Computed values

Formula; Space group; Case; Theory; Remark; Result
Li5Ca4MgAs5; R3m; -; DFT-HSE06; -; calculated minimum direct band gap 2.31 eV
IrI2Cl; C2/m; -; r²SCAN+rVV10; without LO-TO splitting; highest Γ-point phonon frequency 280 1/cm
Ir3O6(O2); P2/m; -; r²SCAN, from the optical spectrum; -; intraband plasma energy ħω_p 1.98 eV
ordered Hf0.5Ti0.5Ru; P4/mmm; -; DFT-r2SCAN; -; ρ(300 K) 5 uOhm cm
BaScO2F; P4/mmm; -; DFT-HSE06; -; calculated minimum direct band gap 5.25 eV
LiSr4Pd3H12; P4/mmm; -; DFT-r2SCAN; -; magnetization M 0.0 μB/atom
K2ZnI2F2; I4/mmm; -; optB86b-vdW; -; magnetization M 0.0 μB/atom
Li3WO3N; I-43m; -; DFT-r2SCAN; -; magnetization M 0.0 μB/atom
Ca2CdP2; Cmc2_1; -; r²SCAN, without spin-orbit coupling, averaged at 300 K; -; average hole effective mass 0.51 m₀
Al(N3)Cl2; C2/m; -; r²SCAN+rVV10; without LO-TO splitting; highest Γ-point phonon frequency 2322 1/cm
Nb3B5; P-62m; -; DFT-r2SCAN; -; magnetization M 0.0 μB/atom
monoclinic LiYO2; -; -; DFT-HSE06; -; formation enthalpy -3.0 eV atom⁻¹
NaPb2Br5; C2/c; -; r²SCAN+rVV10; without LO-TO splitting; highest Γ-point phonon frequency 201 1/cm
K3HgZn2Sb3; Cmcm; -; DFT-HSE06; -; calculated electronic band gap 0.9 eV
BaPbSnO3; P2_1/m; -; DFT-r2SCAN; -; "DOS effective mass of electrons mde 0.52 m₀; minimum directional electron effective mass 0.28 m₀; electron effective mass in the heaviest direction 0.61 m₀; energy of the next band above the CBM at the same k-point, relative to the CBM 0.03 eV; hole density-of-states effective mass 0.33 m₀; effective hole mass mh* along the direction of smallest mass 0.23 m₀"
Ga2BAs2O8(AsO4); C2; -; DFT-HSE06; -; atomic volume 13 Å³/atom
TlAuCl4; P-1; -; DFT-HSE06; -; calculated minimum direct band gap 2.31 eV
Mg3Ga2N4; P-3m1; -; r²SCAN, of the electrons alone, at long wavelengths; -; "index of refraction 2.374; birefringence 0.027"
Ca2HgBr6; P-31m; -; DFT-PBE; -; formation enthalpy -1.5 eV atom⁻¹
orthorhombic Bi4Ti3O12; Aea2; -; DFT-r2SCAN; -; magnetization M 0.0 μB/atom
YRh4Si2; P4_2/mnm; -; r²SCAN+rVV10, from the Fermi surface; -; average Drude plasma frequency 3.79 eV
Rh2In9; P21/c; -; DFT-r2SCAN; -; atomic volume 22 Å³/atom
RbClF2; P4/mmm; -; r²SCAN+rVV10; -; formation enthalpy -1.8 eV atom⁻¹
AsTeBr; C2/m; -; r²SCAN+rVV10; -; "effective hole mass mh* along the direction of largest mass 2.57 m₀; energy separation to the next band at the valence band maximum 0.97 eV; minimum CB to CB+1 separation ΔE_min around the CBM 1.23 eV; closest approach in energy of the top valence band to the next lower band around the VBM 0.73 eV; mean effective mass m* of the heavier charge carrier 0.70 m₀; contrast in directionality between electrons and holes 11.2"
Sc2MoO6; R3; -; r²SCAN+rVV10; -; atomic volume 12 Å³/atom
cubic Ti2C; -; -; DFT-PBEsol; -; "direction-averaged CLTE (PBEsol, full QHA, T = 300 K) 4.5 ×10⁻⁶ K⁻¹; magnitude ratio of negative to positive mode contributions to the CTE at 300 K (PBEsol) 0.0 %; mismatch in average coefficient of linear thermal expansion (CLTE) between 300 and 1000 K against a reference of 8 × 10⁻⁶/K (PBEsol) 2.7 ×10⁻⁶ K⁻¹"
SrZn(CN2)2; Cmc2_1; -; DFT-r2SCAN; -; calculated minimum direct band gap 3.55 eV
ordered CsI2.5Br0.5; R3m; -; r²SCAN+rVV10; -; atomic volume 44 Å³/atom
Cd2OF2; C2/c; -; rev-vdW-DF2; -; magnetization M 0.0 μB/atom
Ca4LaO(BO3)3; Cm; -; DFT-r2SCAN; -; magnetization M 0.0 μB/atom
CsSbO2; P-4; -; DFT-HSE06; -; calculated minimum direct band gap 3.99 eV
Ca3SbH(BH4)2; P21; gap: HSE06, wavelength: 589, thickness: 500; r²SCAN with independent particles and HSE06's gap, at 589 nm; -; "refractive index at 589 nm (for photon energies below the direct gap) 2.34; optical birefringence at λ = 589 nm (provided ħω is below the direct bandgap) 0.030"